DFT results

## η-AuSn4 (Ccce), (001)-oriented surface, 9.8 Å thick
DFT (PBE) results
remark: doubtful
density of states within about 0.2 eV of the Fermi energy: 0.469 states/eV per atom

## L12 Fe3Pt, (111)-oriented surface, 8.5 Å thick
LDA (VWN) results
density of states within about 0.2 eV of the Fermi energy: 1.296 states/eV per atom
largest on-site spin moment: 2.712 μB

## WC-type vanadium mononitride, (11-20)-oriented surface, 9.5 Å thick
WC results
density of states within about 0.2 eV of the Fermi energy: 0.527 states/eV per atom

## palladium (Fm-3m), (111)-oriented surface, 11.4 Å thick
PW91 results
density of states within about 0.2 eV of the Fermi energy: 2.322 states/eV per atom

## In3TeSeS (P3m1), (11-20) surface, 8.3 Å film
DFT (PBEsol) results
density of states within about 0.2 eV of the Fermi energy: 0.355 states/eV per atom

## alpha-TiO (C2/m), (100) surface, 16.7 Å film
DFT (PBEsol) results
density of states within about 0.2 eV of the Fermi energy: 0.544 states/eV per atom

## CrB-type nickel monoboride, (001)-oriented surface, 10.4 Å thick
DFT (PBE) results
density of states within about 0.2 eV of the Fermi energy: 0.284 states/eV per atom

## body-centered cubic molybdenum
PW91 results
density of states within about 0.2 eV of the Fermi energy: 0.635 states/eV per atom
⟨vF⟩: 7.851 10⁵ m/s